Calculated properties

| Formula | Symmetry | Functional | Result |
|---|---|---|---|
| Mg6In2Ga | P-62m | r²SCAN | mean Bader effective charge QB of Mg 1.43 e; mean Bader effective charge QB of In -2.69 e; mean Bader effective charge QB of Ga -3.18 e |
| Pt₄TaLa₂Ge₃ | P4̄m2 | r²SCAN | mean Bader effective charge QB of La 1.62 e; mean Bader effective charge QB of Ta 1.30 e; mean Bader effective charge QB of Pt -1.27 e; mean Bader effective charge QB of Ge 0.19 e |
| bismuth pyrotitanate | C2/m | r²SCAN shifted to the HSE06 gap with spin–orbit coupling | refractive index along the b axis at 589 nm 2.32; principal refractive index at 589 nm (38° from a) 2.34; refractive index at 589 nm at 31° to the c axis 2.39 |
| YSc5Al6 | Immm | r²SCAN | n(Y 4d) per atom summed over filled states 2.5; Y 4d-band center vs. EF (occupied states) -2.30 eV; n(Sc 3d) per atom summed over filled states 2.0; Sc 3d-band center vs. EF (occupied states) -1.88 eV; n(Al 3p) per atom summed over filled states 2.3; Al 3p-band center vs. EF (occupied states) -2.68 eV |
| Mo₂GdFrO₈ | P3̄m1 | r²SCAN+U | DOS effective mass md* of the conduction band 1.5 m_0; NC (300 K) 4.8e+19 cm⁻³; gap to the next-higher conduction band in the same spin channel 0.00 eV; exchange splitting between the conduction band minima of the two spin channels 0.14 eV; mh 7.3 m_0; DOS effective mass m*_DOS (holes) 11 m_0 |
| IrRhLa₂ | P2₁/m | r²SCAN | mean interband ε″ (800–2500 nm) 39 |
| NpAg₃I₂Br₆ | C2/m | r²SCAN+U | total magnetic moment per atom 0.00 μB per atom |
| HfRh4 | I4/m | r²SCAN | unscreened Drude ħω_p 3.74 eV; lowest principal unscreened plasma frequency 3.62 eV; lowest plasmon excitation energy 10.28 eV; LSPR quality factor −ε′/ε″ (λ = 633 nm) 0.33; solar absorptivity of the opaque material 30 %; light transmittance τv of a 10 nm layer 10 % |
| C₆H₈N₁₀O₁₀ | P1̄ | r²SCAN+rVV10 | n(C 2p) per atom summed over filled states 2.0; DOS-weighted average of E − E_VBM over occupied C 2p states -5.12 eV; n(H 1s) per atom summed over filled states 0.4; DOS-weighted average of E − E_VBM over occupied H 1s states -7.50 eV; n(O 2p) per atom summed over filled states 4.3; DOS-weighted average of E − E_VBM over occupied O 2p states -3.72 eV |
| ZrFe4Pt | F-43m | r²SCAN with spin–orbit coupling | orbital magnetic moment of zirconium with spins along the a axis -0.030 Bohr magnetons; orbital magnetic moment of iron with spins along the a axis 0.056 Bohr magnetons; orbital magnetic moment of platinum with spins along the a axis 0.117 Bohr magnetons |
| Al₂PdLa₈ | C2/m | r²SCAN | average Bader volume of La 29.8 Å3; average Bader volume of Pd 32.7 Å3; average Bader volume of Al 35.0 Å3 |
| Cs2KTl3Br6 | C2/m | r²SCAN+rVV10 | minimum Tl–Br interatomic distance 3.09 Å; minimum K–Br interatomic distance 3.18 Å; minimum Cs–Br interatomic distance 3.53 Å |